Calculated properties

Compound  Space group  System  Theory  Remark  Result
decomposition step of surface-bound cyclic CH2CH2CH2CH2CH2CH to cyclic CH2CH2CH2CH2CHCH plus adsorbed H on Rh(111)  -  -  rev-vdW-DF2  -  C-H bond length in the transition state (breaking bond) 1.22 Å; imaginary frequency of the transition state (magnitude, rigid slab) 195 cm^-1; net charge on the adsorbate at the saddle point (Bader partitioning) 0.05 e; ZPE correction to the forward barrier -0.06 eV
amorphous indium gallium zinc oxide with an atomic ratio of In:Ga:Zn = 4:2:3  -  O atom (of a hydroxyl; neighbours In at 2.14 Å (which has 6 O), In at 2.20 Å (6 O); H at 0.983 Å; 0.98 Å from the defect) at interstitial H (charge -1; as a hydroxyl; nearest metals Zn at 2.5 Å, In at 2.5 Å, In at 2.5 Å, In at 2.7 Å and Zn at 2.9 Å)  HSE06 on r2SCAN geometries  such values missed their lab check; a learned potential made the glass; it may ionize in a larger cell; metals trap two of the electrons, and in HSE06 such forms are almost never as stable as charge +1; the sign means little, as η is near 1  electric quadrupole coupling constant C_Q of the O-17 nucleus 6.36 MHz; η_Q 0.72
paired La_Zr and V_O at the 180° DW on (010) in o-ZrO2 (Pca2_1)  -  wall propagation by O passage through the cation plane, tetragonal mode flipped with zero polar-layer shift (local Pbca stacking), total defect charge +1, sites (0, 0, 0) and (-0.25, -0.25, 0.25) of the nonpolar prototype cell, 3-fold O site, areal pair density 1/(54 Å²)  HSE06 on r2SCAN+rVV10 geometries  not checked against measurements  activation energy for motion of an equal area of pristine domain wall 0.768 eV
4H-SiC (P63mc) with B on 6.25% of the C sites (3.0×10²¹ cm⁻³)  -  periodic array of neutral dopants, site beside 4 Si (quasi-cubic), at the undoped r2SCAN lattice, site symmetry 3m, no spin-orbit coupling  r²SCAN  not checked against measurements; another form is close in energy, and other methods may prefer it; its carriers are neither clearly free nor bound; the valence band edge is ill-defined  theoretical mean energy of the minority-spin in-gap impurity band above the valence band maximum 0.29 eV; theoretical E_min − E_V for the minority-spin impurity band in the band gap -0.27 eV; theoretical in-gap impurity band (IB) upper edge for minority spin (VBM = 0) 0.87 eV; minority-spin in-gap impurity band filling 42 %; proportion of the impurity-induced minority-spin gap states residing on boron 27 %; fraction of the minority-spin in-gap impurity band localized on the nearest neighbors of B 28 %
alpha-Al2O3  R-3c  C on O's site next to a vacancy of O, charge -1, spin 1/2, about C1 symmetry, nucleus: O with 4 Al at 1.88 to 1.99 Å, 1.95 Å from the atom with the most spin  HSE06  -  principal component of A(¹⁷O) with the smallest absolute value -23.1 MHz; intermediate-magnitude principal value of the ¹⁷O hyperfine tensor -23.2 MHz; largest-magnitude principal value of the ¹⁷O hyperfine tensor -34.2 MHz; core-polarization contribution to the ¹⁷O isotropic hyperfine coupling constant 2.40 MHz
an isolated pair of neutral I and Re atoms  -  lowest electronic state found  scalar-relativistic r2SCAN  -  energy gap between the two lowest electronic configurations found at 0.5 Å 0.97 eV; energy gap between the two lowest electronic configurations found at 0.6 Å 0.79 eV; energy gap between the two lowest electronic configurations found at 0.7 Å 0.85 eV; energy gap between the two lowest electronic configurations found at 0.8 Å 0.94 eV; energy gap between the two lowest electronic configurations found at 0.9 Å 0.97 eV; energy gap between the two lowest electronic configurations found at 1 Å 0.92 eV
copper  Fm-3m, No. 225  substitutional Mg-F pair (both on Cu sites), 108 atoms in the defect-free supercell  r²SCAN  this method missed its lab check on indium's pairs in Cu and Ag  binding energy of the lowest-energy configuration found (positive = attractive) 0.751 eV
Rh monomer at a close-packed step on Ir(100)  -  -  transition-state theory on PBEsol with r2SCAN+rVV10's prefactor  the same calculation in r2SCAN+rVV10 missed its lab check on barriers; the prefactor is assumed, and may be tenfold off  push-out rate per path for descending the step at 25 °C 2.7e-15 s⁻¹; push-out rate per path for descending the step at 100 °C 7.3e-10 s⁻¹; push-out rate per path for descending the step at 250 °C 0.0011 s⁻¹; push-out rate per path for descending the step at 400 °C 3.1 s⁻¹
intermetallic Li2IrGa  F-43m, No. 216  geometry optimized at the r²SCAN level  LAK + Boltzmann transport with a constant relaxation time  the same calculation in r2SCAN missed its lab check on Hall coefficients for a constant mean free path; the mean Hall coefficient's sign depends on the scattering that is assumed  ordinary Hall effect (OHE) coefficient at 295 K (weak field, negative for electrons) 0.225 ×10⁻¹⁰ m³/C
a free-standing (001) film of 12 cation layers cut from polar orthorhombic (Pca21) Hf0.5Zr0.5O2  -  polar axis c, Hf and Zr in alternate planes, with 1 × (F⁻ added on the positive face and O replaced by F on the negative face) per 26 Å² cell  one-shot HSE06 on r2SCAN+rVV10 orbitals and geometries  not checked against measurements  γ_surf (mean of both faces, relative to the crystal and free HF and H2O at 0 K) 1.01 J/m2; relative energy ΔE with the bulk m-phase (P21/c) and isolated HF and H2O at 0 K as reference states 206.3 meV per cation; parent-crystal ΔE vs. bulk monoclinic (P21/c) 66.7 meV per cation
polar o-HfO2 co-doped on the cation sublattice with In (6.25%) and Ta (6.25%)  -  stress-free, one Hf28In2Ta2O64 SQS, monodomain, 1 = long axis, 3 = polarization direction with fluorite as the nonpolar reference  r2SCAN+rVV10  not checked against measurements  e33 piezoelectric coefficient -1.42 C/m2; e31 piezoelectric coefficient -1.80 C/m2; e32 piezoelectric coefficient -1.44 C/m2; e15 piezoelectric coefficient -0.25 C/m2; e24 piezoelectric coefficient 0.63 C/m2
the bcc W(110) / 7 C atoms per nm² / bcc W(110) junction  -  listed from the bottom up, close-packed rows parallel  r²SCAN  this method missed its lab check; an idealized interface  interface-stack work of separation, weakest plane 5.38 J/m2
anatase polymorph of TiO2 with 1 O-site vacancy and substitution of 1 Ti by Sr per 8 formula units  -  most favorable arrangement found, P1 symmetry, no external stress, a ≤ b in the ideal anatase frame  LDA  the same calculation in r2SCAN+rVV10 missed its lab check; the anatase cell is probably only metastable; the anatase cell is partly reconstructed  soft-mode frequency along the a axis 246 cm^-1; ω_soft (E ∥ b) 224 cm^-1; c-axis soft-mode frequency 302 cm^-1; ratio of the soft-mode dielectric strength to the ionic permittivity along a 0.14; relative weight of the soft mode in the phonon part of the permittivity (E ∥ b) 0.12; relative contribution of the soft mode to the lattice dielectric constant along c 0.09
the gas-phase silylation MoF5 + Si2H6 → Mo(SiH3)F4 + SiH3F  -  -  ωB97M-V//ωB97X-D3(BJ)  not checked against measurements; part of the path wasn't followed, so the barrier may be higher  transition-state enthalpy at 298 K (relative to the separated reactants, doublet path) 27.4 kJ/mol
gas-phase ion-pair formation e⁻ + GeCl3(OSiMe3) → GeCl2(OSiMe3)⁺ + Cl⁻ + e⁻  -  -  r2SCAN-D4//ωB97X-D3(BJ)  not checked against measurements  thermochemical threshold E_th(0 K) 8.06 eV
rutile TiO2 with 1 Ti replaced by Mg and 1 oxygen vacancy in a supercell of 8 formula units  -  (001) epilayer, +2% biaxial strain, most stable atomic arrangement identified, sp. gr. Cm  DD-PBE0 on r2SCAN+rVV10 geometries  not checked against measurements  theoretical band gap 3.76 eV